Relaxed structures from a DFT study of Re on Al's site at the 1/2⟨110⟩ 60° dislocation in Al (Fm-3m)

They can include metastable forms and reference structures, such as a clean host or a free molecule. Learned potentials proposed many of the starting structures, and made any amorphous part.

The defect in the dipole's cell (Al629Re), relaxed in PBEsol with the first 423 atoms held:
630
Lattice="43.3893 0 -0.7098 1.2841 27.7781 0.7352 0 0 8.5178" pbc="T T T"
Al 20.826 1.059 -0.305
Al 42.283 10.453 -0.291
Al 39.009 12.646 -0.262
Al 27.617 3.15 -0.191
Al 22.583 3.271 -0.233
Al 24.313 5.518 -0.17
Al 40.767 8.048 -0.192
Al 37.442 10.248 -0.186
Al 36.067 0.99 -0.058
Al 32.639 3.179 -0.118
Al 37.671 3.33 -0.068
Al 29.294 5.449 -0.14
Al 34.268 5.519 -0.109
Al 39.254 5.678 -0.104
Al 26.018 7.792 -0.125
Al 30.944 7.769 -0.119
Al 21.109 7.94 -0.125
Al 35.867 7.873 -0.133
Al 41.154 1.187 -0.003
Al 42.734 3.523 -0.03
Al 2.209 8.272 0.344
Al 3.698 10.674 0.251
Al 0.896 5.864 0.652
Al 2.873 1.386 0.794
Al 4.491 3.717 0.83
Al 44.328 24.488 0.819
Al 40.845 26.63 0.753
Al 41.233 19.77 0.943
Al 42.745 22.14 0.854
Al 8.019 1.49 0.991
Al 42.991 15.171 1.014
Al 18.273 1.177 1.109
Al 13.153 1.408 1.09
Al 9.747 3.768 1.118
Al 6.125 5.994 1.135
Al 41.42 12.756 1.096
Al 25.104 3.194 1.203
Al 20.053 3.373 1.179
Al 14.944 3.61 1.175
Al 21.814 5.596 1.242
Al 43.195 8.152 1.166
Al 39.868 10.345 1.187
Al 30.129 3.143 1.265
Al 35.153 3.246 1.332
Al 26.805 5.466 1.262
Al 31.78 5.468 1.298
Al 36.758 5.592 1.316
Al 16.768 5.804 1.251
Al 41.759 5.77 1.322
Al 11.492 6.012 1.274
Al 28.48 7.762 1.299
Al 33.406 7.808 1.298
Al 23.559 7.853 1.292
Al 18.676 8.045 1.302
Al 38.322 7.954 1.264
Al 13.914 8.303 1.338
Al 38.609 1.086 1.392
Al 40.196 3.424 1.367
Al 9.278 8.399 1.398
Al 20.391 10.314 1.353
Al 15.6 10.571 1.396
Al 17.28 12.84 1.433
Al 10.841 10.766 1.463
Al 12.485 13.056 1.479
Al 14.131 15.335 1.505
Al 9.285 15.421 1.545
Al 15.8 17.611 1.541
Al 2.543 26.828 1.519
Al 4.59 8.361 1.597
Al 6.091 10.733 1.584
Al 7.673 13.087 1.55
Al 4.438 15.35 1.617
Al 1.169 17.57 1.647
Al 6.042 17.709 1.586
Al 10.927 17.733 1.557
Al 2.744 19.945 1.594
Al 17.502 19.881 1.586
Al 12.593 20.028 1.586
Al 7.667 20.05 1.58
Al 4.342 22.299 1.57
Al 14.298 22.302 1.631
Al 9.317 22.37 1.6
Al 5.97 24.639 1.578
Al 7.621 26.969 1.622
Al 2.851 12.971 1.67
Al 16.026 24.549 1.694
Al 10.992 24.67 1.651
Al 12.698 26.944 1.728
Al 1.298 10.569 1.763
Al 17.784 26.762 1.766
Al 1.9 3.621 2.147
Al 38.295 26.529 2.14
Al 0.314 1.288 2.159
Al 3.465 5.945 2.217
Al 41.802 24.394 2.223
Al 43.389 26.731 2.198
Al 5.437 1.463 2.298
Al 43.678 19.864 2.326
Al 7.12 3.751 2.441
Al 43.83 12.869 2.449
Al 42.132 17.473 2.403
Al 20.826 1.059 2.534
Al 15.714 1.298 2.523
Al 10.59 1.477 2.476
Al 42.283 10.453 2.548
Al 40.58 15.061 2.495
Al 27.617 3.15 2.649
Al 22.583 3.271 2.606
Al 17.508 3.488 2.596
Al 12.357 3.721 2.583
Al 40.767 8.048 2.648
Al 39.009 12.646 2.577
Al 32.639 3.179 2.722
Al 29.294 5.449 2.7
Al 24.312 5.518 2.669
Al 34.268 5.519 2.73
Al 19.304 5.694 2.663
Al 39.254 5.678 2.736
Al 14.176 5.92 2.684
Al 8.78 6.023 2.666
Al 26.018 7.792 2.714
Al 30.943 7.769 2.72
Al 21.109 7.94 2.714
Al 35.867 7.873 2.706
Al 16.274 8.166 2.736
Al 37.442 10.248 2.653
Al 36.067 0.99 2.781
Al 41.154 1.187 2.837
Al 37.671 3.33 2.771
Al 42.734 3.523 2.809
Al 11.592 8.408 2.785
Al 17.988 10.436 2.791
Al 13.221 10.698 2.846
Al 19.672 12.708 2.832
Al 6.946 8.365 2.88
Al 8.466 10.761 2.934
Al 14.886 12.964 2.875
Al 10.078 13.096 2.929
Al 16.541 15.235 2.907
Al 11.711 15.399 2.942
Al 5.264 13.044 3.023
Al 6.861 15.402 2.995
Al 3.602 17.651 3.031
Al 8.484 17.739 2.988
Al 13.367 17.689 2.969
Al 5.204 20.01 3.003
Al 15.051 19.967 3.008
Al 10.131 20.057 3.002
Al 1.852 22.226 2.984
Al 6.83 22.35 3.002
Al 11.806 22.353 3.037
Al 3.457 24.572 2.968
Al 8.481 24.676 3.034
Al 5.082 26.911 2.983
Al 3.698 10.674 3.091
Al 2.017 15.271 3.087
Al 16.796 22.224 3.058
Al 18.557 24.448 3.121
Al 13.506 24.626 3.097
Al 10.161 26.978 3.105
Al 2.209 8.272 3.184
Al 20.337 26.644 3.191
Al 15.237 26.868 3.173
Al 0.896 5.864 3.491
Al 2.873 1.386 3.633
Al 40.845 26.63 3.592
Al 4.491 3.717 3.669
Al 42.745 22.14 3.694
Al 44.328 24.488 3.658
Al 8.019 1.49 3.83
Al 41.233 19.77 3.782
Al 18.273 1.177 3.948
Al 13.153 1.408 3.929
Al 41.42 12.756 3.935
Al 42.991 15.171 3.853
Al 25.104 3.194 4.042
Al 20.053 3.373 4.018
Al 14.944 3.61 4.014
Al 9.747 3.768 3.958
Al 6.125 5.994 3.974
Al 43.195 8.152 4.005
Al 39.868 10.345 4.027
Al 30.129 3.143 4.105
Al 26.805 5.466 4.102
Al 31.78 5.468 4.137
Al 21.814 5.596 4.082
Al 16.768 5.804 4.09
Al 11.492 6.012 4.114
Al 28.48 7.762 4.138
Al 33.406 7.808 4.137
Al 23.559 7.853 4.131
Al 18.676 8.045 4.142
Al 38.322 7.954 4.104
Al 38.609 1.086 4.231
Al 35.153 3.246 4.171
Al 40.196 3.424 4.206
Al 36.758 5.592 4.155
Al 41.759 5.77 4.161
Al 13.914 8.303 4.177
Al 9.278 8.399 4.238
Al 20.391 10.314 4.192
Al 15.6 10.571 4.235
Al 10.841 10.766 4.302
Al 17.28 12.84 4.272
Al 12.485 13.056 4.318
Al 14.131 15.335 4.344
Al 4.59 8.361 4.436
Al 6.091 10.733 4.423
Al 7.673 13.087 4.389
Al 9.285 15.421 4.384
Al 15.8 17.611 4.38
Al 6.042 17.709 4.425
Al 10.927 17.733 4.397
Al 2.744 19.945 4.433
Al 17.502 19.881 4.426
Al 12.593 20.028 4.425
Al 7.667 20.05 4.419
Al 4.342 22.299 4.409
Al 9.317 22.37 4.44
Al 5.97 24.639 4.417
Al 2.543 26.828 4.358
Al 2.851 12.971 4.509
Al 4.438 15.35 4.456
Al 1.169 17.57 4.487
Al 14.298 22.302 4.47
Al 16.026 24.549 4.533
Al 10.992 24.67 4.49
Al 7.621 26.969 4.461
Al 1.298 10.569 4.602
Al 17.784 26.762 4.605
Al 12.698 26.944 4.567
Al 0.314 1.288 4.998
Al 1.9 3.621 4.986
Al 38.295 26.529 4.98
Al 43.389 26.731 5.037
Al 5.437 1.463 5.137
Al 3.465 5.945 5.056
Al 41.802 24.394 5.062
Al 42.132 17.473 5.243
Al 43.678 19.864 5.165
Al 10.59 1.477 5.316
Al 7.12 3.751 5.281
Al 43.83 12.869 5.289
Al 40.58 15.061 5.334
Al 20.826 1.059 5.374
Al 15.714 1.298 5.362
Al 22.583 3.271 5.445
Al 17.508 3.488 5.436
Al 12.357 3.721 5.422
Al 42.283 10.453 5.387
Al 39.009 12.646 5.417
Al 27.617 3.15 5.488
Al 29.294 5.449 5.539
Al 24.312 5.518 5.508
Al 19.304 5.694 5.502
Al 14.176 5.92 5.523
Al 8.78 6.023 5.506
Al 35.867 7.873 5.545
Al 40.767 8.048 5.487
Al 37.442 10.248 5.493
Al 36.067 0.99 5.62
Al 32.639 3.179 5.561
Al 37.671 3.33 5.61
Al 42.734 3.523 5.648
Al 34.268 5.519 5.57
Al 39.254 5.678 5.575
Al 26.018 7.792 5.553
Al 30.944 7.769 5.56
Al 21.109 7.94 5.553
Al 16.274 8.166 5.576
Al 11.592 8.408 5.624
Al 17.988 10.436 5.63
Al 41.154 1.187 5.676
Al 6.946 8.365 5.72
Al 13.221 10.698 5.685
Al 19.672 12.708 5.671
Al 14.886 12.964 5.714
Al 16.541 15.235 5.746
Al 8.466 10.761 5.773
Al 10.078 13.096 5.768
Al 6.861 15.402 5.835
Al 11.711 15.399 5.781
Al 8.484 17.739 5.827
Al 13.367 17.689 5.809
Al 5.204 20.01 5.842
Al 15.051 19.967 5.847
Al 10.131 20.057 5.841
Al 1.852 22.226 5.823
Al 6.83 22.35 5.841
Al 3.457 24.572 5.807
Al 5.082 26.911 5.823
Al 3.698 10.674 5.93
Al 5.264 13.044 5.863
Al 2.017 15.271 5.926
Al 3.602 17.651 5.871
Al 16.796 22.224 5.897
Al 11.806 22.353 5.877
Al 13.506 24.626 5.936
Al 8.481 24.676 5.873
Al 10.161 26.978 5.945
Al 2.209 8.272 6.023
Al 18.557 24.448 5.96
Al 20.337 26.644 6.031
Al 15.237 26.868 6.012
Al 0.896 5.864 6.33
Al 40.845 26.63 6.432
Al 2.873 1.386 6.472
Al 4.491 3.717 6.508
Al 42.745 22.14 6.533
Al 44.328 24.488 6.497
Al 41.233 19.77 6.622
Al 8.019 1.49 6.669
Al 42.991 15.171 6.692
Al 18.273 1.177 6.787
Al 13.153 1.408 6.769
Al 9.747 3.768 6.797
Al 6.125 5.994 6.814
Al 43.195 8.152 6.845
Al 41.42 12.756 6.775
Al 30.129 3.143 6.944
Al 25.104 3.194 6.882
Al 20.053 3.373 6.858
Al 14.944 3.61 6.853
Al 26.805 5.466 6.941
Al 21.814 5.596 6.921
Al 16.768 5.804 6.929
Al 38.322 7.954 6.943
Al 39.868 10.345 6.866
Al 35.153 3.246 7.01
Al 40.196 3.424 7.046
Al 31.78 5.468 6.976
Al 36.758 5.592 6.995
Al 41.759 5.77 7
Al 11.493 6.012 6.953
Al 28.48 7.762 6.977
Al 33.406 7.808 6.976
Al 23.559 7.853 6.971
Al 18.676 8.045 6.981
Al 13.914 8.303 7.016
Al 20.391 10.314 7.032
Al 38.609 1.086 7.071
Al 9.278 8.399 7.077
Al 15.6 10.571 7.074
Al 10.841 10.766 7.142
Al 17.28 12.84 7.112
Al 7.673 13.087 7.228
Al 12.485 13.056 7.157
Al 14.131 15.335 7.183
Al 9.285 15.421 7.223
Al 15.8 17.611 7.219
Al 10.927 17.733 7.236
Al 4.342 22.299 7.248
Al 2.543 26.828 7.197
Al 4.59 8.361 7.275
Al 6.091 10.733 7.262
Al 2.851 12.971 7.348
Al 4.438 15.35 7.295
Al 1.169 17.57 7.326
Al 6.042 17.709 7.265
Al 2.744 19.945 7.273
Al 17.502 19.881 7.265
Al 12.593 20.028 7.264
Al 7.667 20.05 7.258
Al 14.298 22.302 7.31
Al 9.317 22.37 7.279
Al 5.97 24.639 7.256
Al 10.992 24.67 7.33
Al 7.621 26.969 7.301
Al 1.298 10.569 7.442
Al 16.026 24.549 7.372
Al 17.784 26.762 7.445
Al 12.698 26.944 7.406
Al 0.314 1.288 7.838
Al 1.9 3.621 7.826
Al 38.295 26.529 7.819
Al 3.465 5.945 7.895
Al 41.802 24.394 7.901
Al 43.389 26.731 7.876
Al 5.437 1.463 7.977
Al 43.678 19.864 8.005
Al 7.12 3.751 8.12
Al 43.83 12.869 8.128
Al 42.132 17.473 8.082
Al 15.714 1.298 8.202
Al 10.59 1.477 8.155
Al 40.58 15.061 8.174
Al 17.508 3.488 8.275
Al 12.357 3.721 8.262
Al 19.304 5.694 8.341
Al 8.78 6.023 8.345
Al 14.176 5.92 8.362
Al 16.274 8.166 8.415
Al 11.592 8.408 8.464
Al 17.988 10.436 8.47
Al 13.221 10.698 8.524
Al 19.672 12.708 8.511
Al 6.946 8.365 8.559
Al 8.466 10.761 8.613
Al 14.886 12.964 8.553
Al 10.078 13.096 8.607
Al 16.541 15.235 8.586
Al 11.711 15.399 8.621
Al 13.367 17.689 8.648
Al 3.457 24.572 8.647
Al 5.264 13.044 8.702
Al 6.861 15.402 8.674
Al 3.602 17.651 8.71
Al 8.484 17.739 8.667
Al 5.204 20.01 8.681
Al 15.051 19.967 8.687
Al 10.131 20.057 8.68
Al 1.852 22.226 8.663
Al 16.796 22.224 8.737
Al 6.83 22.35 8.681
Al 11.806 22.353 8.716
Al 8.481 24.676 8.713
Al 5.082 26.911 8.662
Al 2.017 15.271 8.766
Al 18.557 24.448 8.8
Al 13.506 24.626 8.776
Al 10.161 26.978 8.784
Al 20.337 26.644 8.87
Al 15.237 26.868 8.852
Al 25.916 0.873 -0.271
Al 30.974 0.826 -0.162
Al 34.18 12.458 -0.152
Al 27.687 10.089 -0.097
Al 32.571 10.101 -0.124
Al 22.813 10.219 -0.079
Al 29.332 12.424 -0.081
Al 30.965 14.744 -0.085
Al 24.489 12.508 -0.041
Al 26.146 14.79 -0.015
Al 26.887 21.858 0.181
Al 32.566 21.84 0.259
Al 28.778 23.975 0.318
Al 23.61 24.246 0.282
Al 30.554 26.27 0.442
Al 25.434 26.437 0.357
Al 34.118 24.095 0.66
Al 35.727 26.432 0.676
Al 37.711 21.956 0.824
Al 39.257 24.295 0.784
Al 39.721 17.367 1.043
Al 23.373 0.963 1.123
Al 38.181 14.947 1.144
Al 36.403 19.549 1.122
Al 28.447 0.831 1.184
Al 36.599 12.54 1.216
Al 34.953 17.121 1.215
Al 33.508 0.894 1.32
Al 25.247 10.142 1.331
Al 30.125 10.079 1.31
Al 35.009 10.164 1.27
Al 31.753 12.41 1.306
Al 33.38 14.75 1.28
Al 30.19 17.071 1.339
Al 26.912 12.433 1.357
Al 22.077 12.604 1.395
Al 28.554 14.767 1.37
Al 23.743 14.893 1.426
Al 31.689 19.464 1.353
Al 18.945 15.116 1.47
Al 25.45 17.183 1.46
Al 20.645 17.394 1.51
Al 27.167 19.464 1.46
Al 29.611 21.62 1.504
Al 22.384 19.669 1.561
Al 24.32 21.937 1.626
Al 19.291 22.121 1.639
Al 26.176 24.138 1.713
Al 21.08 24.339 1.703
Al 31.378 23.97 1.77
Al 28.005 26.325 1.809
Al 22.878 26.539 1.775
Al 33.123 26.31 2.003
Al 35.13 21.859 2.134
Al 36.688 24.193 2.166
Al 40.243 22.051 2.272
Al 38.809 19.669 2.427
Al 37.325 17.249 2.547
Al 25.917 0.873 2.568
Al 35.777 14.836 2.634
Al 30.977 0.83 2.677
Al 27.683 10.087 2.745
Al 32.568 10.107 2.715
Al 34.174 12.462 2.69
Al 30.959 14.718 2.746
Al 32.525 17.084 2.711
Al 34.014 19.439 2.696
Al 22.812 10.217 2.761
Al 29.331 12.397 2.752
Al 24.485 12.498 2.794
Al 26.132 14.768 2.823
Al 29.409 19.277 2.806
Al 21.344 14.997 2.87
Al 27.778 17.018 2.864
Al 23.043 17.284 2.907
Al 18.23 17.51 2.948
Al 24.786 19.569 2.957
Al 19.953 19.775 2.998
Al 26.959 21.811 3
Al 32.382 21.77 3.069
Al 21.801 22.02 3.051
Al 23.624 24.236 3.123
Al 28.795 23.996 3.158
Al 25.44 26.434 3.2
Al 30.556 26.295 3.279
Al 34.066 24.056 3.493
Al 35.709 26.417 3.517
Al 39.258 24.297 3.623
Al 37.711 21.956 3.66
Al 39.725 17.366 3.884
Al 28.447 0.827 4.025
Al 23.37 0.965 3.962
Al 38.178 14.947 3.981
Al 34.918 17.137 4.047
Al 36.399 19.547 3.958
Al 35.009 10.163 4.109
Al 31.754 12.415 4.146
Al 36.597 12.542 4.053
Al 33.36 14.775 4.117
Al 33.512 0.893 4.16
Al 25.244 10.136 4.172
Al 30.126 10.083 4.154
Al 26.905 12.424 4.199
Al 22.076 12.6 4.235
Al 28.549 14.701 4.218
Al 30.158 17.035 4.225
Al 23.739 14.885 4.271
Al 18.949 15.117 4.31
Al 25.412 17.159 4.301
Al 27.152 19.418 4.332
Al 31.652 19.427 4.262
Al 20.647 17.395 4.352
Al 22.389 19.67 4.402
Al 29.659 21.655 4.387
Al 24.353 21.925 4.456
Al 19.288 22.122 4.478
Al 26.206 24.122 4.542
Al 21.084 24.336 4.542
Al 31.378 23.991 4.609
Al 22.883 26.538 4.612
Al 28.007 26.324 4.653
Al 33.126 26.303 4.842
Al 35.134 21.861 4.974
Al 36.69 24.194 5.005
Al 40.241 22.049 5.11
Al 38.808 19.664 5.264
Al 25.917 0.873 5.41
Al 37.322 17.247 5.376
Al 30.977 0.827 5.516
Al 34.176 12.46 5.522
Al 35.772 14.838 5.471
Al 34.015 19.443 5.532
Al 27.684 10.086 5.584
Al 32.567 10.105 5.556
Al 22.812 10.218 5.6
Al 29.331 12.391 5.603
Al 24.485 12.5 5.64
Al 30.961 14.714 5.596
Al 32.515 17.091 5.585
Al 26.133 14.768 5.667
Al 21.345 14.998 5.712
Al 27.783 17.023 5.666
Al 23.047 17.287 5.754
Al 18.228 17.509 5.789
Al 29.389 19.32 5.794
Al 24.791 19.571 5.807
Al 19.953 19.775 5.837
Al 26.939 21.817 5.839
Al 32.379 21.78 5.908
Al 21.804 22.02 5.887
Al 28.792 23.977 6
Al 23.619 24.241 5.956
Al 25.439 26.436 6.034
Al 30.555 26.28 6.125
Al 34.054 24.04 6.341
Al 35.708 26.415 6.353
Al 37.72 21.954 6.492
Al 39.263 24.296 6.462
Al 39.721 17.367 6.721
Al 23.372 0.963 6.801
Al 38.179 14.947 6.821
Al 36.405 19.542 6.79
Al 28.447 0.825 6.866
Al 35.01 10.163 6.947
Al 36.598 12.54 6.893
Al 34.944 17.126 6.878
Al 33.506 0.889 6.997
Al 25.249 10.141 7.011
Al 30.125 10.076 6.995
Al 26.913 12.43 7.042
Al 31.754 12.405 6.99
Al 33.377 14.75 6.953
Al 22.078 12.604 7.074
Al 28.556 14.761 7.062
Al 23.745 14.894 7.113
Al 18.946 15.115 7.149
Al 30.181 17.086 7.108
Al 25.454 17.184 7.14
Al 20.645 17.395 7.194
Al 27.158 19.493 7.229
Al 31.672 19.476 7.158
Al 22.387 19.669 7.241
Al 29.61 21.632 7.283
Al 24.319 21.942 7.295
Al 19.291 22.122 7.317
Al 26.173 24.141 7.376
Al 21.079 24.34 7.38
Al 31.356 23.947 7.461
Al 28.011 26.314 7.491
Al 22.877 26.541 7.451
Al 33.12 26.3 7.676
Al 35.205 21.864 7.809
Al 36.702 24.203 7.84
Al 40.24 22.051 7.951
Al 38.807 19.669 8.103
Al 37.326 17.246 8.22
Al 35.787 14.831 8.311
Al 32.599 17.035 8.393
Al 34.044 19.43 8.368
Al 21.346 15.002 8.55
Al 27.822 17.13 8.526
Al 23.064 17.291 8.589
Al 18.226 17.508 8.627
Re 29.428 19.286 8.556
Al 24.789 19.589 8.643
Al 19.951 19.774 8.677
Al 21.795 22.024 8.729
